First-principles data

[r2SCAN+U] K2UBr4Cl2 (C2/m): electron band mass = 13.00 m0
[DFT (r2SCAN)] Na2TiO2S (C2/c): electron band mass = 2.90 m0
[r2SCAN+rVV10] calcium scandium selenide CaSc2Se4 (P2/m): electron band mass = 0.52 m0
[r2SCAN+rVV10] aluminum telluride Al2Te3 (Cc): electron band mass = 0.41 m0
[DFT (r2SCAN)] K3Zn2HF6 (I4/mmm): electron band mass = 0.60 m0
[r2SCAN+rVV10] cadmium manganese sulfide Cd3MnS4 (P-43m): electron band mass = 0.22 m0
[r2SCAN+rVV10] Cs3Ag3Ta2S8 (C2): electron band mass = 1.40 m0
[DFT (r2SCAN)] X1-Tm2SiO5: electron band mass = 0.53 m0
[DFT (r2SCAN)] AgScSeS (Cm): electron band mass = 0.59 m0
[r2SCAN+rVV10] Y2(CO3)2(C2O4)·2H2O (Cmcm): electron band mass = 9.90 m0
[DFT (r2SCAN)] Na2Er2B2TeO10 (P21/c): electron band mass = 0.70 m0
[r2SCAN+U] BaMo6O10 (Pnma): electron band mass = 4.20 m0
[r2SCAN+rVV10] potassium thallium plutonium selenide K3TlPu2Se6 (C2/m): electron band mass = 11.00 m0
[DFT (r2SCAN)] Sr2Sc2O5 (P4/mmm): electron band mass = 0.79 m0
[DFT (r2SCAN)] LiCrO3F (C2/m): electron band mass = 3.80 m0
[r2SCAN+U] lithium strontium manganese chloride Li2SrMnCl6 (R3): electron band mass = 18.00 m0
[r2SCAN+rVV10] calcium aluminum chloride CaAl2Cl8 (I41/acd): electron band mass = 0.49 m0
[r2SCAN+rVV10] strontium lanthanum protactinium arsenide Sr2LaPaAs4 (P2/m): electron band mass = 0.50 m0
[DFT (r2SCAN)] BaCu(SeO3)2 (C2/c): electron band mass = 28.00 m0
[r2SCAN+U] MnB4O7 (Cmcm): electron band mass = 45.00 m0
[DFT (r2SCAN)] Tl2Cr2TeS6 (C2/m): electron band mass = 0.63 m0
[r2SCAN+rVV10] C12H10O4 (P-1): electron band mass = 2.60 m0
[r2SCAN+rVV10] AgMg2GaSe4 (I-42m): electron band mass = 0.18 m0
[r2SCAN+rVV10] C11H8BrNO3 (P-1): electron band mass = 8.10 m0
[DFT (r2SCAN)] barium lanthanum niobium oxide Ba2LaNbO6 (R-3): electron band mass = 0.91 m0
[r2SCAN+rVV10] lithium calcium zirconium chloride Li2CaZrCl8 (P-1): electron band mass = 2.90 m0
[DFT (r2SCAN)] CuPt-ordered GaAs0.5P0.5: electron band mass = 0.17 m0
[r2SCAN+U] yttrium bismuth chromium oxide YBi3Cr4O12 (Pm): electron band mass = 1.30 m0
[r2SCAN+rVV10] Fr2AuAs (Cmcm): electron band mass = 0.38 m0
[DFT (r2SCAN)] thallium rhodium tin oxide Tl2Rh2SnO6 (C2/m): electron band mass = 0.57 m0
[r2SCAN+rVV10] Na2MnSnS4 (C2): electron band mass = 0.55 m0
[DFT (r2SCAN)] hexagonal Mg3BN3: electron band mass = 0.36 m0